{"compound": "monoclinic HfTa2MoW2C6", "space_group": "Pm, no. 6", "method": "LDA", "remark": "doubtful: it includes the strain energy of another functional's geometry", "energy of mixing from HfTa2Mo3C6 and HfTa2W3C6 in the Pm structure [meV/atom]": 0.177}